| formula | space group | case | theory | remark | density of states within about 0.2 eV of the Fermi level [states/eV per atom] |
|---|---|---|---|---|---|
| hexagonal Sc3Co | P63/mmc, #194 | same cell size and shape as Sc3Sn | PBEsol | doubtful: the cells may be in different spin or electronic states, so their differences needn't come from the stated change | 1.689 |
| trigonal VWSi2C4 | P3m1, #156 | - | r²SCAN+SOC | - | 0.311 |